First-principles data

With rev-vdW-DF2, we obtain for Cu(vtms) adsorbed on Al-terminated θ-CuAl2(001) (vtms: vinyltrimethylsilane, SiC5H12) a shortest Cu-Cu bond length at the adsorbate/surface interface of 2.37 Å, a nearest surface Al distance from adsorbate Cu of 2.52 Å, a max. Cu-C bond length (adsorbate) of 2.08 Å, a r(C–C) within the adsorbate of 1.41 Å and a max. C-Si bond length (adsorbate) of 1.89 Å.
With rev-vdW-DF2, we obtain for surface-bound CuO(MeNC(Me)NMe) on Cu(111) (Me-amd: N,N'-dimethylacetamidinate) a shortest Cu-Cu bond length at the adsorbate/surface interface of 2.44 Å, a nearest surface Cu distance from adsorbate N of 2.02 Å, a nearest surface Cu distance from adsorbate O of 1.99 Å, a max. C-N bond length (adsorbate) of 1.46 Å, a r(C–C) within the adsorbate of 1.51 Å and a Cu–N bond length in the adsorbate of 1.85 Å.